Calculated properties

crystal; case; functional; remark; result
H-terminated 4H-SiC(0001) (one H per surface Si); "Mo atom (in ClMoO2; bonded to 2 O and Cl, and to Si of the surface) of the adsorbed product of the step Si-H* + MoO2Cl2 → Si-MoO2Cl* + HCl, 1.02 nm⁻² coverage"; PBEsol ΔSCF on r2SCAN+rVV10 geometries; "its lab check passed, but had no case like this; its calibration, in a metal, may not carry over; the product may have lower forms; less sure, as electrons probably drifted into a level that the hole pulls down; less sure for a transition metal in a compound"; Mo 3d5/2 core-electron binding energy (CEBE) from the adsorbate-free substrate's vacuum level on a scale anchored to one measured line 236.22 eV
otherwise Br-terminated Si(001)-(2×1); reaction B2H6(g) → BH3* + BH3(g) (dissociative adsorption) at the two atoms of one dimer (bare Si and bare Si), 2.36 nm² simulation cell; rev-vdW-DF2//r2SCAN+rVV10; "r2SCAN+rVV10 missed its lab check on barriers; the saddle covers only part of the step"; "ΔE‡ (from the adsorbed state) 0.25 eV; E_TS − E(separated reactants) -0.19 eV; ΔE‡_overall, largest rise from any state to a subsequent one, desorption step included 0.49 eV"